Simulation summary

H loss from SiH<sub>4</sub>* to give SiH<sub>3</sub>* and H* on the Si-terminated (210) facet of TiSi (axis convention b < c < a) was studied in rev-vdW-DF2 (remark: not checked against measurements), where its ΔE<sub>rxn</sub> (species adsorbed separately) equals -0.07 eV.